Simulation summary

[r²SCAN] tetragonal BeSe4Zn3(102) surface in I-42m (remark: on (102), next to Se and Zn): barrier to splitting gaseous H2 in r2SCAN = 1.274 eV, barrier to splitting adsorbed H2 in r2SCAN = 1.33 eV, transition-state energy for splitting H2 in r2SCAN = 1.27 eV, energy of H2's fragments side by side in r2SCAN = 1.24 eV